Calculated properties

- orthorhombic MgSn<sub>2</sub>Se<sub>2</sub>Te [Fmm2, #42]: r²SCAN mean electron effective mass 0.20 m_e